Simulation summary

wurtzite gallium nitride (space group P63mc), complex of Li at an interstitial site and substitutional Mn on the Ga site, charge +1, spin 2, about C1 symmetry, nucleus: Ga with 4 N at 1.94 to 1.96 Å, 3.14 Å from the atom with the most spin; r2SCAN on HSE06 geometries (remark: the isotropic part lacks core polarization; in a test radical the isotropic part was over 25% off the all-electron value); isotropic ⁶⁹Ga hyperfine coupling a 16.1 MHz; axial ⁶⁹Ga hyperfine coupling b (A∥ = a + 2b) 1.05 MHz
beta-gallium oxide, complex of substitutional N on the O site and substitutional Ge on the Ga site, charge +1, spin 1/2, on the Ga site with 4 O at a mean 1.84 Å and the O site with 3 Ga at a mean 1.87 Å, about C1 symmetry, nucleus: Ga with 4 O at 1.82 to 1.87 Å, 3.39 Å from the atom with the most spin; r2SCAN on HSE06 geometries (remark: the isotropic part lacks core polarization; in a test radical the isotropic part was over 25% off the all-electron value); isotropic ⁶⁹Ga hyperfine coupling a -10.0 MHz; axial ⁶⁹Ga hyperfine coupling b (A∥ = a + 2b) 0.45 MHz
zinc-blende gallium arsenide, complex of H at an interstitial site and substitutional Se on the As site, charge +1, spin 1/2, about C3v symmetry, nucleus: Ga with 4 As at 2.44 to 2.45 Å, 5.86 Å from the atom with the most spin, mean of 3 alike; DD-PBE0 on HSE06 geometries (remark: this charge is never the stable one; the isotropic part lacks core polarization); isotropic ⁶⁹Ga hyperfine coupling a 30.7 MHz; axial ⁶⁹Ga hyperfine coupling b (A∥ = a + 2b) 2.12 MHz
InGaZnO4 (space group P2/m), vacancy of O next to a vacancy of O, Ga and Zn ordered in rows, charge +1, spin 1/2, on the O site with 3 In and 1 Zn at a mean 2.12 Å and the O site with 3 In and 1 Zn at a mean 2.12 Å, about C2h symmetry, nucleus: Ga with 5 O at 1.88 to 2.15 Å, 3.62 Å from the atom with the most spin, mean of 4 alike; PBEsol on HSE06 geometries (remark: this charge is never the stable one; the isotropic part lacks core polarization); isotropic ⁶⁹Ga hyperfine coupling a 48.2 MHz; axial ⁶⁹Ga hyperfine coupling b (A∥ = a + 2b) 0.12 MHz